First-principles data

| Compound | Symmetry | Method | Remark | Result | experiment |
|---|---|---|---|---|---|
| Tl3NpSe4 | C2/c, No. 15 | r2SCAN+rVV10 | - | mean Tl Bader volume 29.3 Å^3; mean Np Bader volume 20.8 Å^3; mean Se Bader volume 32.2 Å^3 | - |
| Zr2NiPt9 | P4/mmm, No. 123 | r2SCAN + spin-orbit coupling | - | MAE per unit volume 0.11 MJ/m³; magnetocrystalline energy 0.13 meV per magnetic atom | - |
| BaCaGaF7 | P2/c, No. 13 | DFT (r2SCAN) | - | dE_g/dP 61.7 meV/GPa; computed band-gap deformation potential dE_g/d ln V -4.07 eV; computed logarithmic volume derivative of the minimum direct bandgap -4.07 eV; bulk modulus B 66.0 GPa | - |
| FrRbH2 | P4/mmm | r2SCAN+rVV10 | - | m_h* (ab plane) 0.53 m_0; c-axis hole mass m_h,c 1.6 m_0 | - |
| La2Rh5InB2 | P4/mbm, No. 127 | DFT (r2SCAN) | - | DOS(E_F) 0.37 per eV per atom | - |
| CrTeSe | P3m1, No. 156 | r2SCAN+rVV10 | - | density of states at the Fermi energy including spin-orbit interaction 0.42 per eV per atom | - |
| TaSe3 | P21/m | r2SCAN+rVV10 | - | density of states at the Fermi energy including spin-orbit interaction 0.24 per eV per atom | - |
| Ba2Ni(BO3)2 | R-3m, No. 166 | r2SCAN+U | - | electron effective mass in the ab plane 2.8 m_0; effective electron mass in the c direction 3.7 m_0 | - |
| Mo4Rh3Pt2 | C2/m, No. 12 | DFT (r2SCAN) | - | density of states at the Fermi energy including spin-orbit interaction 0.71 per eV per atom | - |
| Ho5Rh3 | P63/mcm, No. 193 | DFT (r2SCAN) | - | orbital-resolved DOS at E_F for Ho 5d (eV⁻¹ per Ho atom) 0.73; orbital-resolved DOS at E_F for Rh 4d (eV⁻¹ per Rh atom) 0.26 | - |
| K2CmF7 | C2/c, No. 15 | DFT (r2SCAN) | - | total moment μ_tot 5 μB per formula unit; spontaneous magnetization 0.39 T | - |
| Na2InTiS4 | P2/m, No. 10 | DFT (r2SCAN) | - | average partial charge on sodium by Bader partitioning 0.86 e; average partial charge on indium by Bader partitioning 1.43 e; average partial charge on titanium by Bader partitioning 1.76 e; average partial charge on sulfur by Bader partitioning -1.23 e | - |
| GdDyCu2O2Se2 | P4mm, No. 99 | DFT (r2SCAN) | 4f levels left out | computed direct band gap 1.74 eV | - |
| MnCoIrGe | F-43m, No. 216 | DFT (r2SCAN) | - | first-neighbor distance r(Co–Ge) 2.57 angstrom; first-neighbor distance r(Mn–Co) 2.57 angstrom; first-neighbor distance r(Mn–Ir) 2.57 angstrom | - |
| C26H31N3O6 | P1 | r2SCAN+rVV10 | - | hull distance 176 meV/atom; E_coh 4.84 eV atom⁻¹; density 1.35 g/cc | - |
| KTlHgF6 | P312 | DFT (r2SCAN) | - | electron effective mass in the ab plane 0.63 m_0; effective electron mass in the c direction 0.94 m_0 | - |
| BaSrMgAs2 | Cmc21, No. 36 | r2SCAN+rVV10 shifted to the HSE06 gap | - | index of refraction along a at a wavelength of 589 nm 3.47; RI at 589 nm (along b) 3.38; real part of the refractive index for E ∥ c at 589 nm 3.63 | - |
| Sc4RhInGa2 | R-3m, No. 166 | DFT (r2SCAN) | - | interband part of Im ε(ω) at a photon energy of 3 eV 16; interband part of Im ε(ω) at a photon energy of 5 eV 9.5 | - |
| C14H18O2 | P-1, No. 2 | r2SCAN+rVV10 | - | stiffness matrix element C24 -0.2 GPa; stiffness matrix element C25 -0.2 GPa; stiffness matrix element C26 0.6 GPa; stiffness matrix element C34 -1.5 GPa; stiffness matrix element C35 0.5 GPa; stiffness matrix element C36 -1.3 GPa | - |
| Y6ZnAl5 | Cmmm, No. 65 | DFT (r2SCAN) | - | formation enthalpy -0.44 eV atom⁻¹ | - |
| Ba2Au3Sn | Imm2, No. 44 | DFT (r2SCAN) | - | wavelength of the dip in reflectivity 570 nm; minimum reflectance of the dip 44 % | - |
| Na3Pd5F12 | C2/m, No. 12 | DFT (r2SCAN) | - | computed bandgap 0.00 eV | - |
| spinel CdAl2S4 | - | DFT (r2SCAN) | - | hull distance 23 meV/atom; E_coh 4.01 eV atom⁻¹; density 3.58 g/cc | density 3.65 g/cm³ (spinel, phase made at high pressure) |
| BaPd2In2 | I4/mmm, No. 139 | DFT (r2SCAN) | - | mean Ba Bader volume 27.7 Å^3; mean Pd Bader volume 25.1 Å^3; mean In Bader volume 24.6 Å^3 | - |
| Ir2In2B | Immm | DFT (r2SCAN) | - | incompressibility 164 GPa | - |
| RbSn2VBr8 | P-1 | r2SCAN+U+rVV10 | - | hole eff. mass (22° from bc-plane normal) 1.9 m_0; hole eff. mass (16° from [11−1]) 2.4 m_0; hole effective mass at 19° from the normal to the ac plane 8.8 m_0 | - |
| K3Pa2NpSe6 | C2/m, No. 12 | r2SCAN+rVV10 | - | max. atomic-sphere spin moment m_s 3.80 μB | - |
| ZrTi4Co | C2/m | DFT (r2SCAN) | - | product of resistivity and electron mean free path along the least favourable axis 42.3 ×10⁻¹⁶ Ω m² | - |
| NaYO2 | C2/c | DFT (r2SCAN) | - | electron band mass 0.84 m_0 | - |
| BiScO3 | C2/m, No. 12 | DFT (r2SCAN) | - | r2SCAN gap without SOC 2.70 eV | - |
| Zr3NiPt2Zn3 | P-62m, No. 189 | DFT (r2SCAN) | - | density of states at the Fermi energy including spin-orbit interaction 0.57 per eV per atom; E_coh with spin-orbit coupling 4.76 eV atom⁻¹ | - |
| Rb2HgI2F2 | I4/mmm | r2SCAN+rVV10 | - | abs(C_Q) for I 839 MHz; highest I NQR frequency 252 MHz; EFG V_zz (F) 6.92 ×10²¹ V/m²; F quadrupolar asymmetry parameter η_Q 0.32 | - |